Calculated properties

r2SCAN ΔSCF on r2SCAN+rVV10 geometries predicts that a surface N atom (bonded to 2 H and 2 Si; donating 2 H bonds to O; 1.3 Å below the adsorbate-free surface's top heavy atom) beside intact adsorbed BF3 on β-Si₃N₄ (0001) with surface densities of 6.0 nm⁻² for OH and 6.0 nm⁻² for NH (areal coverage of 0.67 per square nanometer) (remark: its lab check passed, but had no case like this; the surface is metastable, as it has a lower form; a bond of the surface opens) has a BE(N 1s) relative to E_vac of the surface prior to adsorption (single-line experimental calibration) of 405.41 eV, a binding energy offset of the nitrogen 1s photoemission peak from the substrate's own peak of 2.58 eV, an initial-state part of BE(N 1s) − BE(substrate N 1s) of 1.88 eV and a N 1s core-level shift from the substrate line (final-state part only) of 0.70 eV.
rev-vdW-DF2//r2SCAN+rVV10 predicts that the ligand transfer F* + Zn(acac)2 → acac* + ZnF(acac), which hands acac to a top Zn atom (originally bonded to 4 F and 1 O) on fluorinated (10-10)-oriented wurtzite ZnO, fluorine areal density 11.9×10¹⁴ cm⁻² (simulation cell with a 1.34 nm² cross-section parallel to the surface) (remark: not checked against measurements; the surface is metastable, as it has a lower form) has an energy of the most strongly bound state found relative to the separated reactants of -1.46 eV and an energy change from the most tightly bound state found to the separated products of 1.65 eV.
PBEsol on HSE06 geometries predicts that the B_Si–B_Si pair in sinoite (disilicon dinitride oxide) (charge -1, spin 1/2, about C1 symmetry, nucleus: N with 1 B at 1.59 Å and 2 Si at 1.71 to 1.73 Å, 2.64 Å from the atom with the most spin) has an a_iso(¹⁴N) of 5.61 MHz, a ¹⁴N anisotropic hyperfine constant b (A∥ = a + 2b) of 3.14 MHz, a C_Q(¹⁴N) of -2.12 MHz and a Voronoi atomic spin population ρ of 0.063 electrons.
HSE06 on r2SCAN geometries gives an O atom (bonded to 2 In and 1 Ga; 3.65 Å from the defect) at interstitial H (charge -1; as a hydroxyl; nearest metals Zn at 2.2 Å, In at 2.4 Å, In at 2.6 Å, In at 2.8 Å and Ga at 3.3 Å) in a-InGaZnO (In:Ga:Zn = 2:3:1) (remark: such values missed their lab check; a learned potential made the glass; metals trap two of the electrons, and in HSE06 such forms are almost never as stable as charge +1) a ¹⁷O quadrupolar coupling constant C_Q of 5.93 MHz.
GGA-PBEsol gives Sn_4 cluster on the clean ZrN(100) surface (best structure from the search, no reaction with the substrate) (remark: the same calculation in r2SCAN+rVV10 missed its lab check) a binding energy per atom relative to isolated adatoms (positive = bound) of -0.01 eV, an E_(N−1) + E_1 − E_N (adsorbed clusters and isolated adatom) of -0.05 eV and a fragmentation energy into adsorbed clusters of 2 and 2 atoms of -0.13 eV.
RPBE on rescaled r2SCAN geometries predicts that Ar bound to the N vacancy in cubic hafnium nitride (Fm-3m) (Ar coordinated by 6 Hf and 12 N, vacancy formation energy included, Ar referenced to Ar gas and removed N to elemental N) (remark: not checked against measurements) has an E_sol (no ZPE) of 12.67 eV and a ΔE_sol (with r2SCAN ZPE correction) of 12.71 eV.
LAK on r2SCAN geometries predicts that an O atom (bonded to 2 In and 2 Ga; 3.25 Å from the defect) at an O vacancy holding one H (charge -1; as H on metal; the missing O was bonded to 1 In, 1 Ga and 1 Zn; nearest metals In at 1.9 Å, Ga at 2.0 Å, Zn at 2.4 Å, In at 2.5 Å and Ga at 3.0 Å) in amorphous In-Ga-Zn oxide (In:Ga:Zn = 3:2:1) (remark: such values missed their lab check; a learned potential made the glass; it may ionize in a larger cell; metals trap two of the electrons, and in HSE06 such forms are almost never as stable as charge +1; includes a lasting rearrangement of the glass; the sign means little, as η is near 1) has a ¹⁷O quadrupolar coupling constant C_Q of -2.15 MHz.
PBEsol on r2SCAN geometries gives an extra Rh atom in amorphous GeO2 (charge +1, Fermi level at mid-gap, mean over cells' lowest sites) (remark: not checked against measurements; a learned potential made the glass; this method may prefer other sites) a solution energy relative to bulk Rh of 2.26 eV and an E_sol vs. isolated Rh atom of -4.42 eV.
r2SCAN with HSE06 band edges gives K_Ga in zincblende gallium phosphide (F-43m) a (-1/-2) level relative to the valence band maximum of 1.30 eV and a (-1/-2) level's depth below the conduction band minimum of 0.96 eV.
r2SCAN ΔSCF on r2SCAN+rVV10 geometries predicts that a C atom (bonded to 2 H and 2 C; one of 2 alike) of intact adsorbed BuSH on adsorbate-free Mo (110) facet (areal coverage of 0.89 per square nanometer) (remark: not checked against measurements; at best metastable, as a reacted form is lower; the hole is probably overscreened in this small cell; a charge-transfer final state, so the main line may lie higher) has a core-level C 1s binding-energy shift (relative to C bonded to 2 H and 2 C in gaseous BuSH, the lower in binding energy of 2 such, after adding the adsorbate-free surface's work function) of -0.86 eV, an initial-state part of the C 1s shift (relative to C bonded to 2 H and 2 C in gaseous BuSH, the lower in binding energy of 2 such, after adding the adsorbate-free surface's work function) of 0.82 eV and a final-state (screening) part of the C 1s shift (relative to C bonded to 2 H and 2 C in gaseous BuSH, the lower in binding energy of 2 such, after adding the adsorbate-free surface's work function) of -1.68 eV.
PBEsol on HSE06 geometries gives a vanadium substitutional on Al in alpha-alumina (R-3c) (charge 0, spin 1, about C3 symmetry, nucleus: Al with 6 O at 1.84 to 1.98 Å, 3.24 Å from the atom with the most spin, mean of 3 alike) a ²⁷Al nuclear quadrupole coupling constant (NQCC) of 2.24 MHz and a Voronoi atomic spin population ρ of 0.004 electrons.
r2SCAN+rVV10 predicts that wurtzite GaN with 8.33% Mg and 8.33% Hf on the cation sublattice (uniform switching path through layered-hexagonal, (0001) film, ε_biax = -2%, one quasirandom Ga₄₀Mg₄Hf₄N₄₈ cell) (remark: not checked against measurements) has an activation barrier for ferroelectric switching of 551.0 meV per formula unit, an energy difference between the reversed and initial states at fixed dopant positions of 4.0 meV per formula unit and a P_s along c (ΔP/2) of 135.8 μC/cm².
r²SCAN predicts that interstitial oxygen near the interface between HfO₂ and Si(001) (0.9 Å into the amorphous HfO2 from interface 2, the lower (001) face of Si against HfO2, bonded to 1 Hf + 1 Si at charge 0, bonded to 1 Hf + 1 Si at charge -2, Fermi level at the VBM of Si, against O2 molecules) (remark: one site in one model; its rebonding leaves an atom further out short of a bond; not checked against measurements) has a defect formation energy E_f for q = -1 of -0.93 eV.
rev-vdW-DF2 gives *RhCl(CO)₂ + *O → *RhCl(CO) + *CO₂ on Rh(100) (remark: this method puts whole depositions too far uphill) a Δ_rE for separately adsorbed species of 0.33 eV.
LAK on r2SCAN geometries predicts that an O atom (bonded to 3 Ga at 1.83 to 1.91 Å) in amorphous In-Ga oxide (In:Ga = 1:2) (defect-free, quenched sample 5) (remark: such values missed their lab check; a learned potential made the glass) has a ¹⁷O quadrupolar coupling constant C_Q of 4.47 MHz.
B2GP-PLYP-D3(BJ)//ωB97X-D3(BJ) gives gas-phase dissociative electron capture by Pd(OH)[MeC(NMe)2] yielding Pd(OH)⁻ and neutral MeC(NMe)2 (Me-amd: N,N'-dimethylacetamidinato) (remark: not checked against measurements) a thermochemical threshold E_th(0 K) of 1.48 eV.
ωB97M-V/SMD//B3LYP-D4 with no outer waters and a literature proton hydration energy gives the aqueous equilibrium [Ni(C10H12N2O8)(H2O)]²⁻ ⇌ [Ni(C10H12N2O8)(OH)]³⁻ + H⁺ (ligand, in any protonation state: ethylenediaminetetraacetate) (remark: this method missed its lab check; the method's mean absolute error on like measurements is 4.1 log units; a species may have a lower form) a pKa value at 25 °C of 16.8 and a ΔG° of reaction at 25 °C of 96.0 kJ/mol.
rev-vdW-DF2 gives the step Ti(CH₃)Cl₃* + H* → TiCl₃* + CH₄* on Al-terminated Al₃Ti(110) at a pre-existing H coverage of 17.1 per nm² (1.4 nm² of surface per periodic cell) (remark: this method missed its lab check on clean surfaces' barriers; the layer rearranges into a higher form than its reference, and a lower one may exist; the search may have missed a lower arrangement of the layer) an activation barrier from reactants adsorbed at infinite separation of 0.48 eV.
r²SCAN predicts that an O atom (bonded to 2 Ga and 1 Zn; 3.26 Å from the defect) at an O vacancy (charge 0; the missing O was bonded to 3 Ga; nearest metals Ga at 1.3 Å, Ga at 1.8 Å, Ga at 2.9 Å, Zn at 3.4 Å and Ga at 3.5 Å) in Ga-Zn-O in the amorphous phase (Ga:Zn at. ratio 2:1) (remark: such values missed their lab check; a learned potential made the glass; includes a lasting rearrangement of the glass) has a ¹⁷O quadrupolar coupling constant C_Q of 5.50 MHz and a quadrupole asymmetry parameter η of 0.45.
RPBE predicts that cubic calcium oxide (Fm-3m) (under (110)[1-10] shear, all other stress components relaxed) has a true shear stress τ at γ = 1.4% of 0.84 GPa, a true shear stress τ at γ = 3.5% of 2.07 GPa, a true shear stress τ at γ = 7% of 3.98 GPa and a true shear stress τ at γ = 10.5% of 5.60 GPa.
r2SCAN+rVV10 gives the reaction AsH2C(CH3)3(g) + Cl* → AsHC(CH3)3* + HCl(g) (exchange with a surface group; the molecule's H atom bonds to the surface group's Cl atom, and the rest of the molecule stays on the surface) at a surface In atom on otherwise clean 2×2-reconstructed InP(111)A (neighbouring P capped by H, 1.80 nm² simulation cell) (remark: not checked against measurements) a forward reaction barrier from the adsorbed state of 1.35 eV, a transition-state energy relative to the separated reactants of 0.42 eV, a reverse reaction barrier relative to the adsorbed product state of 0.01 eV and an effective energy barrier including the desorption step (largest climb from any state to any later state) of 1.62 eV.
optB88-vdW on rev-vdW-DF2 geometries gives an ordered monolayer of the phosphonic acid C11H25O4P (R-PO(OH)2 → RPO3H* + ½ H2, R = 11-hydroxyundecyl) on unmodified RuAl (110) surface (grafting density 3.19 molecules/nm², 2 per simulation cell) (remark: not checked against measurements; r2SCAN+rVV10's magnetism here may be an artefact; noisy by about 0.05 eV) a Φ_bare of 4.92 eV.
transition-state theory on rev-vdW-DF2//r2SCAN+rVV10 gives the reaction O-H* + O-Ta(NtBu)(NEt2)2* → (O)2Ta(NtBu)(NEt2)* + HNEt2 (later ligand exchange; following O-H* + Ta(NtBu)(NEt2)3 → O-Ta(NtBu)(NEt2)2* + HNEt2; the grafted Ta is bonded to one O and one OH of the surface) on hexagonal La₂O₃(0001) hydroxylated to 10.0 OH/nm² (cell cross-section 1.20 nm² parallel to the surface) (remark: r2SCAN+rVV10 missed its lab check on barriers; may be largely strain; other bonds change too; the products lie above the transition state) a log10 of the rate constant in s⁻¹ at 100 °C of 8.2, a log10 of the rate constant in s⁻¹ at 200 °C of 9.1, a log10 of the rate constant in s⁻¹ at 300 °C of 9.7 and a log10 of the rate constant in s⁻¹ at 400 °C of 10.1.
r2SCAN+rVV10 predicts that monolayer PbSnTe₂ in the SnS structure, Sn and Te on top, Pb and Te at the bottom (polar displacement along the zigzag axis, polar-form lattice) (remark: not checked against measurements) has a total energy minus that of the polar form of 3.16 meV per 4-atom cell.